Simulation summary

Q: What does RPBE//r²SCAN+rVV10 give for the reaction In* + F* + Htfac(g) → In(tfac)* + HF(g) (tfac = trifluoroacetylacetonate) at a top In atom (originally bonded to 3 O and 3 F) on fluorinated (111)-oriented slab of bixbyite In2O3 with 3.4 × 10¹⁴ fluorine atoms per cm² (1.78 nm² cell) (remark: not checked against measurements; a state may be metastable)?
A: The reaction energy of the ligand's uptake is 0.90 eV.

Task: estimate the HSE06-D3(BJ)//r²SCAN+rVV10 result for the reaction HfH2* + F* + SiH4(g) → HfH3* + SiH3F(g) at a top Hf atom (originally bonded to 6 F) on glassy HfOF2 (1.39 nm² cell) (remark: not checked against measurements; one site of one small amorphous model).
Answer: reaction energy of the ligand's uptake 0.26 eV

Task: estimate the RPBE//r²SCAN+rVV10 result for the reaction Sn(tfac)2* + F* + Htfac(g) → Sn(tfac)3* + HF(g) (tfac = trifluoroacetylacetonate) at a top Sn atom (originally bonded to 6 F) on (001) surface of SnF4 (1.65 nm² cell) (remark: not checked against measurements; a state may be metastable; crowded by its periodic images).
Answer: reaction energy of the ligand's uptake 1.79 eV

Q: What does RPBE//r²SCAN+rVV10 give for the reaction AlBr2* + F* + SiBr4(g) → AlBr3* + SiFBr3(g) at a top Al atom (originally bonded to 3 F and 3 O) on fluorinated α-Al2O3(0001), with 10.2 F per nm² (in a rebuilt form of the surface, 1.37 nm² cell) (remark: not checked against measurements; a state may be metastable; the surface has many rebuilt forms, and lower ones may exist)?
A: The reaction energy of the ligand's uptake is 0.23 eV.

Q: What does r²SCAN+rVV10 give for the reaction BaI* + F* + SiI4(g) → BaI2* + SiFI3(g) at a top Ba atom (originally bonded to 7 F) on (111) surface of BaF2 (1.48 nm² cell) (remark: not checked against measurements; a state may be metastable)?
A: The reaction energy of the ligand's uptake is -0.75 eV.

Q: What does rev-vdW-DF2//r²SCAN+rVV10 give for the reaction ZnBr* + F* + SiBr4(g) → ZnBr2* + SiFBr3(g) at the added Zn atom (originally bonded to 5 F) on ZnF2(110) with one added ZnF2 unit (1.65 nm² cell) (remark: not checked against measurements)?
A: The reaction energy of the ligand's uptake is -0.93 eV.

Task: estimate the HSE06-D3(BJ)//r²SCAN+rVV10 result for the reaction HfH* + F* + SiH4(g) → HfH2* + SiH3F(g) at a top Hf atom (originally bonded to 6 F; already out on the surface, 6.3 Å from its lattice site) on fluorinated monoclinic HfO2(-111) surface at a F coverage of 18.3 nm⁻² (in a rebuilt form of the surface, 1.31 nm² cell) (remark: not checked against measurements; includes a rearrangement of the surface; the surface has many rebuilt forms, and lower ones may exist; the surface is metastable, as it has a lower form).
Answer: reaction energy of the ligand's uptake 0.94 eV